Computed values

Within HSE06 ΔSCF on r2SCAN+rVV10 geometries, an O atom (bonded to C, and to Al of the surface) of intact adsorbed acetylacetone (enol) on bare amorphous Al2O3 (coverage 0.90 per nm²) (remark: one small patch, and a learned potential made the glass; at best metastable, as a reacted form is lower) is found to have an O 1s BE (vs. E_vac of the adsorbate-free surface, one-point calibration to experiment) of 537.37 eV and a XPS chemical shift of O 1s from the substrate component of 0.55 eV. Within r2SCAN ΔSCF on r2SCAN+rVV10 geometries, a surface O atom (bonded to H and 2 Zr; donating an H bond to O; level with the adsorbate-free surface's top heavy atom) beside reacted tBuOH (split into C4H9O (on Zr) and H (on O)) on pristine monoclinic ZrO2(-111) (surface coverage 0.75 nm⁻²) (remark: its lab check passed, but had no case like this; other products may be lower) is found to have an O 1s BE (vs. E_vac of the adsorbate-free surface, one-point calibration to experiment) of 536.37 eV, a XPS chemical shift of O 1s from the substrate component of 1.22 eV, an O 1s CLS in the initial-state approximation, relative to the substrate peak of 0.42 eV and a final-state contribution to the O 1s core-level shift relative to the substrate peak of 0.80 eV. Within r2SCAN ΔSCF on r2SCAN+rVV10 geometries, an O atom (in HO2; bonded to O, and to Si of the surface) of reacted O3 (split into OH (with H from the slab, on Si) and HO2 (with H from the slab, on Si)) on α-cristobalite SiO2(101) with 4.9 Si-H per nm² (coverage 0.61 per nm²) (remark: its lab check passed, but had no case like this; other products may be lower; less sure, as electrons probably drifted into a level that the hole pulls down) is found to have an O 1s BE (vs. E_vac of the adsorbate-free surface, one-point calibration to experiment) of 538.83 eV, a XPS chemical shift of O 1s from the substrate component of 1.10 eV and a final-state contribution to the O 1s core-level shift relative to the substrate peak of 0.11 eV. An O atom (in C10H14IrO4; bonded to C and Ir; one of 3 alike) of the adsorbed product of the step O-H* + Ir(acac)3 → O-Ir(acac)2* + Hacac on OH-terminated m-HfO2(-111) (terminal OH: 2.3 nm⁻², bridging OH: 2.3 nm⁻²) (surface coverage 0.76 nm⁻²) was studied in PBEsol ΔSCF on r2SCAN+rVV10 geometries (remark: its lab check passed, but had no case like this; the product may have lower forms), where its O 1s BE (vs. E_vac of the adsorbate-free surface, one-point calibration to experiment) equals 537.32 eV and its XPS chemical shift of O 1s from the substrate component equals 1.97 eV. A surface O atom (bonded to H and 3 Y; 0.2 Å above the adsorbate-free surface's top heavy atom) beside reacted MeOH (split into CH3O (on Y) and H (on O)) on bare (111) surface of cubic bixbyite Y2O3 (surface coverage 0.52 nm⁻²) was studied in HSE06 ΔSCF on r2SCAN+rVV10 geometries (remark: its lab check passed, but had no case like this; other products may be lower), where its O 1s BE (vs. E_vac of the adsorbate-free surface, one-point calibration to experiment) equals 536.46 eV and its XPS chemical shift of O 1s from the substrate component equals 2.71 eV. Within HSE06 ΔSCF on r2SCAN+rVV10 geometries, an O atom (in HO2; bonded to H and O, and to La of the surface; donating an H bond to O) of the adsorbed product of the step OH* + H2O2 → OOH* + H2O on hydroxylated hexagonal La2O3(0001) (10.0 OH/nm²) (surface coverage 0.83 nm⁻²) (remark: its lab check passed, but had no case like this; one of several forms of this termination; the surface is metastable, as it has a lower form; the product may have lower forms; a little less sure, as it converged slowly) is found to have an O 1s BE (vs. E_vac of the adsorbate-free surface, one-point calibration to experiment) of 536.46 eV. An O atom (in C12H10Co2O6; bonded to C, and to Al of the surface; O-C 1.19 Å, O-surface Al 2.02 Å) of reacted dicobalt hexacarbonyl tert-butylacetylene (rearranged) on clean AlN(10-10) surface (surface coverage 0.59 nm⁻²) was studied in PBEsol ΔSCF on r2SCAN+rVV10 geometries (remark: its lab check passed, but had no case like this; other products may be lower; less sure, as electrons probably drifted into a level that the hole pulls down), where its O 1s BE (vs. E_vac of the adsorbate-free surface, one-point calibration to experiment) equals 538.72 eV. A surface O atom (bonded to 2 Zn, and to Ta of the adsorbate; 1.4 Å below the adsorbate-free surface's top heavy atom) beside reacted TaCl5 (split into Cl4Ta (on F, O and Zn) and Cl (on Zn)) on ZnO(10-10) (wurtzite), fluorinated, 11.9 F per square nanometre (surface coverage 0.75 nm⁻²) was studied in r2SCAN ΔSCF on r2SCAN+rVV10 geometries (remark: its lab check passed, but had no case like this; the surface is metastable, as it has a lower form; other products may be lower), where its O 1s BE (vs. E_vac of the adsorbate-free surface, one-point calibration to experiment) equals 538.30 eV, its XPS chemical shift of O 1s from the substrate component equals 1.13 eV, its O 1s CLS in the initial-state approximation, relative to the substrate peak equals 1.06 eV and its final-state contribution to the O 1s core-level shift relative to the substrate peak equals 0.07 eV. A surface O atom (bonded to 2 Ti, and to Ti of the adsorbate; 1.1 Å below the adsorbate-free surface's top heavy atom) beside the adsorbed product of the step O-TiCl3* + H2O → O-TiCl2(OH)* + HCl (earlier: TiCl4 binds at O-H and loses Cl as HCl) on OH-terminated anatase TiO2(001) (4.7 terminal OH nm⁻²) (surface coverage 0.78 nm⁻²) was studied in r2SCAN ΔSCF on r2SCAN+rVV10 geometries (remark: its lab check passed, but had no case like this; the real surface's full reconstruction is left out; the product may have lower forms), where its O 1s BE (vs. E_vac of the adsorbate-free surface, one-point calibration to experiment) equals 535.96 eV, its XPS chemical shift of O 1s from the substrate component equals 0.31 eV, its O 1s CLS in the initial-state approximation, relative to the substrate peak equals 0.13 eV and its final-state contribution to the O 1s core-level shift relative to the substrate peak equals 0.18 eV. An O atom (in HO2; bonded to H and O; accepting an H bond from O, donating an H bond to N) of the adsorbed product of the step NH2* + H2O2 → OOH* + NH3 on amorphous Si2N2O slab with 1.7 NH2/nm², 3.4 OH/nm² and 3.4 NH/nm² on its surface (surface coverage 0.85 nm⁻²) was studied in PBEsol ΔSCF on r2SCAN+rVV10 geometries (remark: its lab check passed, but had no case like this; one small patch, and a learned potential made the glass; the surface is metastable, as it has a lower form; the product may have lower forms; less sure, as electrons probably drifted into a level that the hole pulls down), where its O 1s BE (vs. E_vac of the adsorbate-free surface, one-point calibration to experiment) equals 538.58 eV and its XPS chemical shift of O 1s from the substrate component equals 2.24 eV. A surface O atom (bonded to Zn and Ga, and to Si of the adsorbate; 0.5 Å below the adsorbate-free surface's top heavy atom) beside intact adsorbed SiH2(NEt2)2 on amorphous InGaZnO4 surface with OH at an areal density of 6.9 nm⁻² (surface coverage 0.43 nm⁻²) was studied in r2SCAN ΔSCF on r2SCAN+rVV10 geometries (remark: its lab check passed, but had no case like this; one small patch, and a learned potential made the glass; the surface is metastable, as it has a lower form; at best metastable, as a reacted form is lower; a bond of the surface opens), where its O 1s BE (vs. E_vac of the adsorbate-free surface, one-point calibration to experiment) equals 535.42 eV, its XPS chemical shift of O 1s from the substrate component equals 0.87 eV, its O 1s CLS in the initial-state approximation, relative to the substrate peak equals 0.18 eV and its final-state contribution to the O 1s core-level shift relative to the substrate peak equals 0.69 eV. A surface O atom (bonded to H, and to Si of the adsorbate; donating an H bond to O; 1.4 Å above the adsorbate-free surface's top heavy atom) beside reacted SiF2 (turned into F2HOSi (with OH from the slab, on Si)) on Si(100)-2×1 surface saturated with H–Si–Si–OH dimers, all oriented the same way within a row (surface coverage 0.85 nm⁻²) was studied in HSE06 ΔSCF on r2SCAN+rVV10 geometries (remark: its lab check passed, but had no case like this; the surface is metastable, as it has a lower form; other products may be lower), where its O 1s BE (vs. E_vac of the adsorbate-free surface, one-point calibration to experiment) equals 536.72 eV. A surface O atom (bonded to 2 Ga, and to Ga of the adsorbate; 1.7 Å below the adsorbate-free surface's top heavy atom; one of 2 alike) beside the adsorbed product of the step O-H* + O-GaEt2* → (O)2GaEt* + C2H6 (earlier: GaEt3 binds at O-H and loses Et as C2H6) on hydroxylated β-Ga2O3(010), with 5.8 terminal OH and 5.8 bridging OH per nm² (coverage 0.73 per nm²) was studied in r2SCAN ΔSCF on r2SCAN+rVV10 geometries (remark: its lab check passed, but had no case like this; the product may have lower forms), where its O 1s BE (vs. E_vac of the adsorbate-free surface, one-point calibration to experiment) equals 535.61 eV, its XPS chemical shift of O 1s from the substrate component equals -0.12 eV, its O 1s CLS in the initial-state approximation, relative to the substrate peak equals -0.13 eV and its final-state contribution to the O 1s core-level shift relative to the substrate peak equals 0.01 eV.